DFT results

Crystal, System, Theory, Remark, Initial-state ΔBE(In 1s) vs. the In mean in the defect-free film [eV], "Initial-state contribution to the In 1s binding energy shift, referenced to the same atom with no defect present [eV]"
underdense amorphous InGaZnO₄ of density 5.24 g/cm³, "In atom (bonded to 5 O; 3.26 Å from the defect) at interstitial H (charge -1; as a hydroxyl; nearest metals Ga at 2.5 Å, In at 2.6 Å, In at 2.9 Å, Ga at 2.9 Å and In at 3.0 Å)", r2SCAN, "not checked against measurements; a learned potential made the glass; metals trap two of the electrons, and in HSE06 such forms are almost never as stable as charge +1; includes a lasting rearrangement of the glass; without the cell's charged background, about 0.2 eV higher per unit of positive charge; with the core hole its sign may differ", 0.18, 0.27